DFT results

zircon-type yttrium phosphate (temperature: 600) was studied in Boltzmann equation in PET-MAD (on a structure that the potential relaxed and DFT didn't), where its phonon mean free path at 50% cumulative lattice thermal conductivity at 600 K (BTE, machine-learning potential) equals 18.1 nm. Within Boltzmann equation in PET-MAD (on a structure that the potential relaxed and DFT didn't), cotunnite-type ZrO2 [Pnma] (temperature: 600) is found to have a phonon mean free path at 50% cumulative lattice thermal conductivity at 600 K (BTE, machine-learning potential) of 2.4 nm.